We ran HSE06 on the barium-tin pair (Ba_Hf–Sn_Hf) in monoclinic HfO₂ [P2₁/c] (charge -1, spin 1/2, about C1 symmetry, nucleus: Ba with 8 O at 2.38 to 3.21 Å, part of the defect, 4.43 Å from the atom with the most spin) (remark: the isotropic part lacks core polarization) and found that its isotropic ¹³⁷Ba hyperfine coupling a is 79.2 MHz and its anisotropic ¹³⁷Ba hyperfine parameter b (A∥ = a + 2b) is 24.1 MHz.